Computed values

GeSb2Te4, nanosheet, uniaxially strained in-plane by +1%, normal to a shortest lattice vector
functional: PBEsol
remark: doubtful
IP: 4.54 eV

InS, nanosheet, uniaxial strain of +2.4% parallel to the shortest primitive vector, no Poisson relaxation
functional: r2SCAN
IP: 6.59 eV

MoS2, nanosheet
functional: r2SCAN
IP: 6.11 eV

SnGeSeTe, nanosheet, uniaxial strain of +1.6% parallel to the shortest primitive vector, no Poisson relaxation
functional: LDA
remark: doubtful
IP: 4.27 eV

CuSbBr4, sheet
functional: LDA
IP: 5.10 eV

MoSe2, nanosheet, in-plane strain: -1%, biaxial
functional: PBEsol
IP: 5.31 eV

WMoSe4, sheet
functional: LDA
IP: 5.47 eV

SnMgO2, sheet, -3% uniaxial strain along a shortest lattice vector
functional: PBE+D3
remark: doubtful
IP: 3.40 eV

ZnI2, nanosheet
functional: HSE06
IP: 6.79 eV

Mo2SSe3, nanosheet, uniaxial strain of +3.2% parallel to the shortest primitive vector, no Poisson relaxation
functional: PBEsol
remark: doubtful
IP: 5.40 eV

GaTe, nanosheet, at the lattice parameters of GaSe
functional: r²SCAN+rVV10
IP: 4.52 eV

Ge2SSe, sheet
functional: AM05
IP: 4.71 eV

MoWTe4, nanosheet
functional: r2SCAN
IP: 4.91 eV

In2TeSe, nanosheet, in-plane strain: +1%, biaxial
functional: PBEsol
IP: 5.23 eV

PtTe2, nanosheet
functional: PBE
IP: 4.80 eV

MnBi2Te4, nanosheet, in-plane strain: +3%, biaxial
functional: PBE
IP: 4.85 eV